Calculated properties

Cu2Si (#189) | PBEsol | density of states within about 0.2 eV of the Fermi level: 0.237 states/eV per atom | shear modulus (Hill average): 45.08 GPa | Young's modulus (Hill average): 123.4 GPa | elastic constant C11: 257.1 GPa | elastic constant C12: 134.5 GPa | elastic constant C13: 97.14 GPa
Sc2Co2MnCuGe4 (#21) | PBEsol | density of states within about 0.2 eV of the Fermi level: 0.598 states/eV per atom | spin polarisation near the Fermi level: -1.75 % | shear modulus (Hill average): 52.87 GPa | Young's modulus (Hill average): 140.6 GPa | largest spin moment on one atom: 1.992 μB | Poisson's ratio (Hill average): 0.330
MoVRuC (#164) | r2SCAN+SOC | density of states within about 0.2 eV of the Fermi level: 0.665 states/eV per atom
HfTiNi2Ge4 (P4mm) | r2SCAN (remark: doubtful: the cells may be in different spin or electronic states, so their differences needn't come from the stated change) | density of states within about 0.2 eV of the Fermi level: 0.658 states/eV per atom
CoNiCuGa2 (#156) | LAK | density of states within about 0.2 eV of the Fermi level: 0.623 states/eV per atom
Ta5Ru (#123) | PBEsol | density of states within about 0.2 eV of the Fermi level: 0.711 states/eV per atom | Drude plasma energy (mean over directions): 6.191 eV | Drude plasma energy (in the basal plane): 6.909 eV | Drude plasma energy (along c): 4.416 eV | resistivity times mean free path, ρλ (mean over directions): 8.015 10⁻¹⁶ Ω m² | resistivity times mean free path, ρλ (in the basal plane): 6.324 10⁻¹⁶ Ω m²
Zr3CN2 (#8) | HSE06 | density of states within about 0.2 eV of the Fermi level: 0.333 states/eV per atom
Ba2AuCu (#123) | PBEsol | density of states within about 0.2 eV of the Fermi level: 0.879 states/eV per atom | shear modulus (Hill average): 14.43 GPa | Young's modulus (Hill average): 37.72 GPa | elastic constant C11: 51.47 GPa | elastic constant C12: 23.50 GPa | elastic constant C13: 22.81 GPa
WPt (#51), fixed TaPt cell | HISS+SOC | density of states within about 0.2 eV of the Fermi level: 0.375 states/eV per atom | mean Fermi velocity: 5.825 10⁵ m/s
V8Ir (#139) | r2SCAN | density of states within about 0.2 eV of the Fermi level: 1.073 states/eV per atom
Zr2MoCu (#123), fixed Zr2MoAu cell | MS-PBEl | density of states within about 0.2 eV of the Fermi level: 0.945 states/eV per atom | mean Fermi velocity: 3.577 10⁵ m/s
Zr2IrCo3 (R-3m) | MN12-L | density of states within about 0.2 eV of the Fermi level: 1.081 states/eV per atom
MoN (#194), uniaxial [0001] strain of -0.5% | HSE12s | density of states within about 0.2 eV of the Fermi level: 0.273 states/eV per atom | energy relative to the unstrained cell: 0.619 meV/atom | uniaxial stress, positive in tension: -3.616 GPa
LaRhAs (#109), (001) in-plane biaxial strain of -2.25% | r2SCAN+SOC | density of states within about 0.2 eV of the Fermi level: 0.481 states/eV per atom | energy relative to the unstrained cell: 7.730 meV/atom | mean in-plane stress, positive in tension: -2.466 GPa
TiPd2Cd (P4/mmm) | optB86b-vdW | density of states within about 0.2 eV of the Fermi level: 0.848 states/eV per atom | mean Fermi velocity: 3.097 10⁵ m/s
MoPd4 (#166), (0001) in-plane biaxial strain of -0.75% | LDA | density of states within about 0.2 eV of the Fermi level: 1.320 states/eV per atom
Ti2PdZn (#139) | PBEsol | density of states within about 0.2 eV of the Fermi level: 1.100 states/eV per atom | mean Fermi velocity: 3.798 10⁵ m/s | shear modulus (Hill average): 39.60 GPa | Young's modulus (Hill average): 108.7 GPa | elastic constant C11: 159.2 GPa | elastic constant C12: 124.1 GPa
CoAuCu (#156), (11-20) in-plane biaxial strain of +3%, no out-of-plane cell relaxation | PBEsol | density of states within about 0.2 eV of the Fermi level: 1.002 states/eV per atom | mean Fermi velocity: 3.315 10⁵ m/s | spin polarisation near the Fermi level: -68.72 % | largest spin moment on one atom: 1.800 μB | energy relative to the unstrained cell: 26.77 meV/atom | mean in-plane stress, positive in tension: 9.793 GPa
ZrTe4 (#124) | LDA | density of states within about 0.2 eV of the Fermi level: 0.309 states/eV per atom
Mg2PtAg (#225) | vdW-DF3-opt1 | density of states within about 0.2 eV of the Fermi level: 0.315 states/eV per atom | mean Fermi velocity: 10.49 10⁵ m/s
Pd (Fm-3m) | WC | density of states within about 0.2 eV of the Fermi level: 2.294 states/eV per atom | mean Fermi velocity: 2.886 10⁵ m/s | Drude plasma energy (mean over directions): 7.252 eV | resistivity times mean free path, ρλ (mean over directions): 4.177 10⁻¹⁶ Ω m²; vs experimental value: plasma energy 5.5 eV
SrCdIn2Sn (#107) | PBEsol | density of states within about 0.2 eV of the Fermi level: 0.297 states/eV per atom | Drude plasma energy (mean over directions): 3.531 eV | Drude plasma energy (in the basal plane): 3.916 eV | Drude plasma energy (along c): 2.596 eV | resistivity times mean free path, ρλ (mean over directions): 30.61 10⁻¹⁶ Ω m² | resistivity times mean free path, ρλ (in the basal plane): 25.69 10⁻¹⁶ Ω m²
In5N2PAs2 (#160), (0001) in-plane biaxial strain of +0.8% | HISS | density of states within about 0.2 eV of the Fermi level: 0.051 states/eV per atom | energy relative to the unstrained cell: 1.337 meV/atom | mean in-plane stress, positive in tension: 1.235 GPa
Nb2Si (#140) | optB86b-vdW | density of states within about 0.2 eV of the Fermi level: 0.700 states/eV per atom
AlB2 (#191), +1% strain along [0001], no Poisson relaxation | OFR2 | density of states within about 0.2 eV of the Fermi level: 0.127 states/eV per atom | energy relative to the unstrained cell: 0.886 meV/atom | uniaxial stress, positive in tension: 3.261 GPa
TiIn (#123) | LDA | density of states within about 0.2 eV of the Fermi level: 0.862 states/eV per atom | mean Fermi velocity: 3.488 10⁵ m/s | Drude plasma energy (mean over directions): 4.118 eV | Drude plasma energy (in the basal plane): 4.427 eV | Drude plasma energy (along c): 3.417 eV | resistivity times mean free path, ρλ (mean over directions): 11.65 10⁻¹⁶ Ω m²
Li3Ga (#225), (110) in-plane biaxial strain of -3.6%, no out-of-plane cell relaxation | PBEsol | density of states within about 0.2 eV of the Fermi level: 0.373 states/eV per atom | mean Fermi velocity: 8.342 10⁵ m/s | energy relative to the unstrained cell: 9.993 meV/atom | mean in-plane stress, positive in tension: -3.144 GPa
CoMn7 (#225), fixed CoNi7 cell | BLYP | density of states within about 0.2 eV of the Fermi level: 1.434 states/eV per atom | largest spin moment on one atom: 0.002 μB
SrZrCu2 (#123) | LDA | density of states within about 0.2 eV of the Fermi level: 0.933 states/eV per atom | mean Fermi velocity: 3.001 10⁵ m/s
Mo2RuCu (P4mm) | r2SCAN+D3(BJ)-ATM | density of states within about 0.2 eV of the Fermi level: 0.936 states/eV per atom | mean Fermi velocity: 2.724 10⁵ m/s
K5InO2S (P4/mmm) | PBEsol | density of states within about 0.2 eV of the Fermi level: 0.284 states/eV per atom | shear modulus (Hill average): 13.16 GPa | Young's modulus (Hill average): 32.90 GPa | elastic constant C11: 41.30 GPa | elastic constant C12: 6.21 GPa | elastic constant C13: 13.35 GPa
SnGe (P4/nmm) | BLYP | density of states within about 0.2 eV of the Fermi level: 0.542 states/eV per atom | mean Fermi velocity: 9.766 10⁵ m/s